Computed values

hexagonal W₃MoS₈ in No. 187 was studied in PBE+D3(BJ), where its cell volume per atom equals 17 A^3/atom. orthorhombic ScTaNb₂Mn₂ in No. 44 ((001) in-plane biaxial strain of -2%) was studied in SevenNet-0 (machine-learned potential), where its energy relative to the unstrained structure equals 5.234 meV atom⁻¹ and its average in-plane stress (σxx + σyy)/2 (tensile > 0) equals -2.456 GPa. rock-salt columbium carbide was studied in r2SCAN, where its density of electronic states g(E) within roughly 0.2 eV on either side of the Fermi level equals 0.353 states/eV per atom and its mean carrier speed at the Fermi energy equals 8.448 10⁵ m/s. Within r2SCAN+rVV10, CdSc2O4 in R3m is found to have a calculated direct gap Eg,dir of 3.530 eV. tetragonal YSiGeNbO₈ in No. 119 was studied in LDA, where its cell volume per atom equals 11 A^3/atom. Within PET-OMat-S (machine-learned potential), tetragonal ScAlN₂ in No. 123 is found to have a G_VRH of 164.3 GPa, an isotropic Young's modulus in the Voigt–Reuss–Hill (VRH) scheme of 390.7 GPa, a second-order elastic constant C11 of 454.2 GPa, a second-order elastic constant C12 of 55.24 GPa, a second-order elastic constant C13 of 124.0 GPa and a second-order elastic constant C33 of 368.7 GPa. Within PET-OMat-S (machine-learned potential), trigonal MoNbN in No. 156 (remark: without LO-TO splitting) is found to have an ω_max(Γ) of 487 1/cm. Within MACE-MPA-0 (machine-learned potential), cubic potassium metaniobate in No. 221 (-1.6% strain applied along the [111] axis) is found to have an energy relative to the unstrained structure of 2.327 meV atom⁻¹ and a uniaxial stress σ (positive in tension) of -3.479 GPa.